First-principles data

| formula | symmetry | theory | unscreened plasma energy of free electrons [eV] | least unscreened plasma energy over polarisations [eV] | lowest plasmon [eV] | plasmonic quality −ε1/ε2 at 633 nm | sunlight absorbed by an opaque piece [%] | daylight through a 10 nm film [%] |
|---|---|---|---|---|---|---|---|---|
| Sr2ScPt4Si3 | P-4m2 | DFT-r2SCAN | 3.66 | 2.38 | 14.77 | 0.37 | 44 | 44 |